Ge3SeTe2 (Immm) by BLYP (remark: doubtful: it includes the strain energy of another functional's geometry) -> energy of formation -0.01 eV per atom
magnesium aluminum niobium oxide Mg2AlNbO6 (Fm-3m) by PBEsol -> energy of formation -2.52 eV per atom
silver copper oxide AgCuO2 (Pmmm) by r2SCAN -> energy of formation -0.48 eV per atom
platinum aluminum germanide Pt5AlGe (P4/mmm) by LDA -> energy of formation -0.57 eV per atom
strontium rhodium aluminum silicide SrRhAl4Si2 (P4/mmm) by rev-vdW-DF2 -> energy of formation -0.55 eV per atom
TlSe-type In0.5Ga0.5Se (I4/mcm) by HSE06 -> energy of formation -0.61 eV per atom
ordered AgZnInSe2.5S0.5 (P1) by SevenNet-0+D3(BJ) (machine-learned potential) -> energy of formation -0.48 eV per atom
intermetallic ZrAuPdAl (F-43m) by PBEsol -> energy of formation -0.71 eV per atom